compound	space group	case	method	remark	result
AlHCl on the θ-CuAl₂(101) surface terminated by Al and Cu	-	-	rev-vdW-DF2	-	sum of net atomic Bader charges over the adsorbate -0.04 e; adsorption-induced work function shift Δφ for a surface area of 1.41 nm² per adsorbate 0.34 eV; upper end of the adsorbate's harmonic vibrational spectrum 1493 cm⁻¹
interstitial H near the interface of amorphous La2O3 on amorphous HfO2	-	5.3 Å into the amorphous La2O3 from interface 2, bonded to 1 La + 1 O at charge +1, bonded to 3 La at charge -1, Fermi level at the VBM of amorphous La2O3, against H2 molecules	HISS	one site in one model; includes a wider rearrangement of the stack; the H stays a proton, with its electrons on the stack's own atoms; not checked against measurements	formation energy for a defect charge of 0 0.75 eV
the reaction NH3* → NH2* + H* on Ir(211) precovered with 1.6 (EtCp) per nm²	-	1.82 nm² cell	r2SCAN+rVV10//rev-vdW-DF2	not checked against measurements	energy of reaction with all species adsorbed separately -0.86 eV
amorphous In-Ga oxide (In:Ga = 3:1)	-	O atom (bonded to 2 In and 1 Ga; 1.56 Å from the defect) at interstitial H (charge -1; as a hydroxyl; nearest metals Ga at 2.7 Å, Ga at 2.7 Å, In at 2.8 Å, In at 2.8 Å and Ga at 3.2 Å)	HSE06 on r2SCAN geometries	such values missed their lab check; a learned potential made the glass; metals trap two of the electrons, and in HSE06 such forms are almost never as stable as charge +1; includes a lasting rearrangement of the glass	C_Q(¹⁷O) 4.76 MHz
reaction MoO2(acac)2* → MoO2(CH3C(O)CC(CH3)O)(acac)* + H* on Mo(110) precovered with 4.6 O per nm²	-	1.75 nm² cell, acac: acetylacetonate	harmonic transition-state theory on r2SCAN+rVV10//rev-vdW-DF2	the same calculation in rev-vdW-DF2 missed its lab check on clean surfaces' barriers; may be too fast, as any rise to the separated fragments isn't counted	log₁₀ of the forward rate constant kf (s⁻¹) at 200 °C 7.5; log₁₀ of the forward rate constant kf (s⁻¹) at 300 °C 8.6; log₁₀ of the forward rate constant kf (s⁻¹) at 400 °C 9.3; log10(reaction probability per collision from the gas) at 300 °C, site blocking by the layer ignored 0.0
Mo2C	Pbcn	Ti migration by the interstitial mechanism, axes a < c < b	DFT (r2SCAN)	-	Bader charge on Ti in the most stable configuration 1.14 e; Ti magnetic moment in the lowest-energy configuration 0 μB; defect-induced volume change upon relaxation, lowest-energy state 14.1 Å³; nearest titanium-carbon separation in the lowest-energy state 2.26 Å; nearest titanium-molybdenum separation in the lowest-energy state 2.33 Å
Si	Fd-3m	Ar_i at the interstitial-type Frank partial, Burgers vector 1/3⟨111⟩, line along ⟨110⟩, fault plane (111), core structure: 5/7 ring, with every atom fourfold, one defect per 15.4 Å of line	HSE06 on r2SCAN geometries	not checked against measurements	most stable charge state at the dislocation core with the Fermi level at mid-gap 0.00 e; lowest-formation-energy charge state in the bulk crystal, EF at midgap 0.00 e; (0/-1) transition level above the bulk valence band maximum for the defect at the dislocation core 0.71 eV; Fermi level above the bulk VBM at which the defect in the bulk changes between charge states +2 and +1 0.14 eV; Fermi level above the bulk VBM at which the defect in the bulk changes between charge states +1 and 0 0.29 eV
TiN	Fm-3m	decohesion at a (100) layer of fluorine atoms substituting for nitrogen, 1 F per 4 primitive 2D cells (2.79 nm⁻²), neutral cell, cleavage plane between layers 2.12 Å apart, both faces expose Ti and N	RPBE on rescaled r2SCAN geometries	not checked against measurements	change in rigid work of separation per F atom relative to the pure crystal -0.61 eV; critical stress σc for rigid cleavage, estimated at the r²SCAN peak-stress opening 24.0 GPa; peak traction change Δσ_max/σ_max,0 relative to the pure crystal (estimated at the r²SCAN peak opening) -10.8 %
*RuH₂(PF₃)₄ → *RuH(PF₃)₄ + *H on the Al/Ru-terminated RuAl(110) facet	-	-	r2SCAN+rVV10//rev-vdW-DF2	the same calculation in rev-vdW-DF2 missed its lab check; an earlier saddle may be higher; the slab's lower magnetic state isn't used; further bonds break past the saddle; the top lies below the separated reactants or products	apparent activation barrier, referenced to the gas-phase reactant -1.55 eV
α-cristobalite SiO2(101) with 4.9 single silanols per nm²	-	band of the Si-O stretch of OH bonded to Si (mixed with the motion of the slab's own bonds; 3 modes per cell) at the reacting site after the step Mo(CO)6 → Mo(CO)5* + CO, 1.6 nm² cell	DFT-PBEsol	such values missed their lab check in r2SCAN+rVV10; the product may have lower forms	mean harmonic wavenumber weighted by IR intensity 932 cm⁻¹
Janus monolayer of SnS-type SnSiSe₂ with the SiSe half above and the SnSe half below	-	in a form with the cell's two metals shifted opposite ways, on the polar form's lattice	DFT (r2SCAN)	not checked against measurements; the gap closes away from the polar form, so it's sensitive to the k-mesh	relative energy (polar phase set to zero) 222.75 meV per 4-atom cell
a-InZnO (In:Zn = 1:3)	-	Zn atom (with a share of the trapped electrons; neighbours O at 1.93 and 1.97 Å; nearest metal Zn at 2.37 Å; 1.53 Å from the defect) at an O vacancy with one H 3.2 Å away (charge -1; as H on metal; the missing O was bonded to 4 Zn; the metals nearest to the vacant site are Zn at 1.5 Å, Zn at 1.6 Å, Zn at 2.0 Å, Zn at 2.7 Å and Zn at 3.2 Å)	HSE06 on r2SCAN geometries	such values missed their lab check; a learned potential made the glass; it may ionize in a larger cell; metals trap two of the electrons, and in HSE06 such forms are almost never as stable as charge +1	C_Q(⁶⁷Zn) 45.7 MHz; quadrupolar asymmetry parameter ηQ 0.23
Cr/Pd(111) (single adatom, B step, triangular microfacet)	-	-	transition-state theory on r2SCAN+rVV10 with PBEsol's prefactor	this method missed its lab check on barriers; the adatom is metastable, as it's lower once it enters or rearranges the surface; the slab's magnetism may be an artefact	per-path rate constant for hopping along the foot of the step at 25 °C 130000 s⁻¹; per-path rate constant for hopping along the foot of the step at 100 °C 3.8e+06 s⁻¹; per-path rate constant for hopping along the foot of the step at 250 °C 1.8e+08 s⁻¹; per-path rate constant for hopping along the foot of the step at 400 °C 1.5e+09 s⁻¹
pristine monoclinic HfO₂(001)	-	surface Hf atom (bonded to 5 O, and to Cl of the adsorbate; 0.7 Å below the adsorbate-free surface's top heavy atom) beside reacted TaCl5 (split into Cl4Ta (on Hf and O) and Cl (on Hf)), θ = 0.95 nm⁻²	HSE06 ΔSCF on r2SCAN+rVV10 geometries	its lab check passed, but had no case like this; the surface is metastable, as it has a lower form; other products may be lower; less sure for a transition metal in a compound	Hf 4f7/2 BE shift from the substrate signal 0.22 eV
amorphous InGaZnO₄ with an amorphous SiO₂ overlayer (model #2)	-	Zn atom (bonded to 4 O at 1.90 to 2.09 Å; 3.2 Å from the defect's centre; 1.8 Å into the amorphous InGaZnO4 from the interface) at an O vacancy with added F (charge +1; 4.0 Å into the amorphous InGaZnO4 from the interface) in a stack	HSE06 ΔSCF	atoms' shifts narrowly missed their lab check; one small model of the interface; includes a wider rearrangement of the stack; atoms move off their sites	Zn 2p core-level shift with respect to the mean binding energy in the interior of a-InGaZnO₄ without the defect 0.48 eV
Nb₃Al	Pm-3n	C_Al-derived rearranged defect	DFT (r2SCAN)	the lattice has imaginary phonons in one or more functionals; a host atom left its site as it relaxed; probably only metastable against splitting into two defects	point-defect relaxation volume from a 216-site supercell calculation -0.2 Å³; minimum interatomic distance between the defect atom and Nb 2.08 Å; off-site displacement of C from its initial lattice site 1.05 Å; net atomic charge of the C defect atom from Bader analysis -1.75 e
Ti	P6₃/mmc	one helium atom captured by a single vacancy, He at a site neighboring 3 Ti	RPBE on rescaled r2SCAN geometries	not checked against measurements	vacancy trapping energy of interstitial helium neglecting zero-point energy (positive when trapping is favorable) 1.32 eV; trapping energy of interstitial helium at the vacancy (positive if trapping is favourable, including r2SCAN zero-point energy) 1.37 eV
sandwich of m-phase HfO₂(010) between molybdenum (110) slabs (oxygen content raised by 5.6 atoms per nm²)	-	Mg on Hf's site (3.2 Å into the monoclinic HfO2(010) from the electrode's outer plane; nearest its centre are Mg at 0.0 Å, O at 2.0 Å and O at 2.0 Å) in a stack	PBEsol on r2SCAN geometries	atoms' shifts narrowly missed their lab check; one small model of the interface	defect-induced initial-state Hf 4f CLS of a single atom at 3.5 Å from the centre of the defect -0.23 eV; defect-induced initial-state O 1s CLS of a single atom at 3.6 Å from the centre of the defect -0.12 eV; defect-induced initial-state Mo 3d CLS of a single atom at 3.6 Å from the centre of the defect 0.06 eV
a-CaMgSi₂O₆	-	reaction Ca-O + NH3 → Ca-NH2 + H-O of one molecule with one Ca-O bond, one representative 2.36 Å Ca–O bond, attacked Ca bonded to 6 O, leaving O bonded to 1 Si, 1 Mg and 1 Ca at 104° and 129° to the bond	rev-vdW-DF2 on r2SCAN+rVV10 geometries	not checked against measurements; a learned potential made the glass; other bonds change too; the search is unsure in glasses with a metal	E(pre-reaction complex) − E(empty glass) − E(free molecule) -0.27 eV
a-GaZnO (Ga:Zn = 5:1)	-	O atom (bonded to 3 Ga; 3.38 Å from the defect) at interstitial H (charge -1; as a hydroxyl; nearest metals Ga at 2.5 Å, Zn at 2.5 Å, Ga at 2.6 Å, Ga at 2.7 Å and Ga at 2.9 Å)	DFT (r2SCAN)	not checked against measurements; a learned potential made the glass; metals trap two of the electrons; without the cell's charged background, about 0.2 eV higher per unit of positive charge; with the core hole its sign may differ	initial-state oxygen 1s core-electron binding energy minus its mean value in the film without defects -0.46 eV; initial-state oxygen 1s core-electron binding energy minus that of the same atom without the defect -0.55 eV
individual Ta atom on the (0001) surface of Zn	-	-	transition-state theory on r2SCAN+rVV10	this method missed its lab check on barriers	k_hop per path along the easiest direction (T = 25 °C) 0.00048 s⁻¹; k_hop per path along the easiest direction (T = 100 °C) 0.78 s⁻¹; k_hop per path along the easiest direction (T = 250 °C) 3500 s⁻¹; k_hop per path along the easiest direction (T = 400 °C) 380000 s⁻¹
Si2N2O	Cmc21	vanadium (V, which isn't a vacancy) on Si's site, charge -2, spin 3/2, about C1 symmetry, nucleus: O with 1 Si at 1.57 Å and 1 V at 1.92 Å, 1.92 Å from the atom with the most spin	r2SCAN on HSE06 geometries	-	eQV_zz/h at the ¹⁷O nucleus -2.53 MHz; ∫(ρ↑ − ρ↓) dV over the atom's Voronoi cell 0.054 electrons
W at the Cu/TaN coincidence phase boundary, (111) plane of Cu against the Ta-terminated (0001) plane of WC-type TaN	-	1 solute per 0.66 nm², 4:3 surface unit cell match, twist angle 30°, TaN strain -0.6% and -0.6%	DFT-PBEsol	not checked against measurements; an idealized interface, with no sites tried inside the TaN	segregation energy at the most stable site, relative to a substitutional site in bulk Cu (negative = favorable segregation) -1.01 eV
c-BN	-	silicon–vacancy complex (Si_B–V_B), charge 0, spin 1, about Cs symmetry, nucleus: N with 3 B at 1.50 to 1.52 Å, 2.8 Å from the atom with the most spin, mean of 2 alike	DD-PBE0 on HSE06 geometries	-	¹⁴N isotropic hyperfine coupling constant 22.8 MHz; ¹⁴N anisotropic hyperfine constant b (A∥ = a + 2b) 12.2 MHz; quadrupolar coupling constant CQ for nitrogen-14 0.91 MHz; ∫(ρ↑ − ρ↓) dV over the atom's Voronoi cell 0.456 electrons
Al	Fm-3m	oxygen–vacancy complex (Oᵢ–V_Al)	RPBE + defect scattering theory	-	specific residual resistivity (dilute limit) 3.96 μΩ cm per at.%
Ge- and Ce-codoped o-Hf₀.₅Zr₀.₅O₂ (Pca2₁), Ge at 6.25% and Ce at 6.25% of the cation sublattice	-	fully relaxed Hf₁₄Zr₁₄Ge₂Ce₂O₆₄ supercell, one special quasi-random structure	hybrid DFT (HSE06)	not checked against measurements	calculated bandgap energy (counting any defect levels) 4.13 eV
a-GaZnO (Ga:Zn = 1:2)	-	Zn atom (neighbours O at 1.90, 1.96 and 2.00 Å; H at 1.67 Å; nearest metal Zn at 3.01 Å; 1.67 Å from the defect) at interstitial H (charge -1; as H on metal; nearest metals Zn at 1.7 Å, Zn at 1.8 Å, Zn at 2.7 Å, Zn at 3.0 Å and Zn at 3.3 Å)	DFT (r2SCAN)	not checked against measurements; a learned potential made the glass; usually not the lowest form at this charge; includes a lasting rearrangement of the glass; without the cell's charged background, about 0.2 eV higher per unit of positive charge; with the core hole its sign may differ	initial-state zinc 1s core-electron binding energy minus its mean value in the film without defects -0.09 eV; initial-state zinc 1s core-electron binding energy minus that of the same atom without the defect 0.42 eV
interstitial Rh atom in a-SiOₓ (x = 1.5)	-	averaged over the lowest-energy site in each cell	r2SCAN+rVV10 on r2SCAN geometries	not checked against measurements; the glass is a bond-switching model; charge or spin leaves the guest in some cells; inside a band	E(+2/+3) - E_VBM -1.49 eV; E(+1/+2) - E_VBM -0.49 eV
(CH₃)₂NNH₂(a) → N(CH₃)₂(a) + NH₂(a) on chlorine-precovered ruthenium (0001) at 5.9 Cl nm⁻²	-	1.02 nm² of surface per periodic cell	harmonic transition-state theory on RPBE//rev-vdW-DF2	any barrier to entering the layer is left out; may be too fast, as any rise to the separated fragments isn't counted	log10(reaction probability per collision from the gas) at 300 °C, site blocking by the layer ignored -13.0
free-standing ZrO₂ slab (parent phase: antipolar orthorhombic Pbca, orientation: (001), cation layers: 6)	-	indices referred to a 10.1 × 5.3 × 5.1 Å cell, clean surfaces, 2 Al substituting for Zr and 1 O vacancy per 53 Å² surface cell, dopants in the second cation layer from the surface	one-shot HSE06 on r2SCAN+rVV10 orbitals and geometries	not checked against measurements; includes a lasting rearrangement of the host	energy of solution with corundum consumed and monoclinic ZrO₂ released 0.368 eV per Al
dissociation step *Rh(CH₂CHCH₂)(CO) → *Rh(CH₂CHCH₂) + *CO on the (100) facet of Rh	-	-	harmonic transition-state theory on rev-vdW-DF2	this method missed its lab check on barriers	log₁₀ of the forward rate constant kf (s⁻¹) at 200 °C 10.0; log₁₀ of the forward rate constant kf (s⁻¹) at 300 °C 10.4; log₁₀ of the forward rate constant kf (s⁻¹) at 400 °C 10.7; log10(k_rev/s⁻¹) at 300 °C, per site at unit coverages 10.4
Ta	Im-3m	vacancy-mediated migration of cadmium, replacing tantalum, with a tantalum-site vacancy as its partner	optB86b-vdW on r2SCAN geometries	the same calculation in r2SCAN missed its lab check on differences between solutes	diffusion activation energy at the equilibrium vacancy concentration 3.80 eV; extrinsic diffusion activation energy (fixed vacancy concentration) 0.62 eV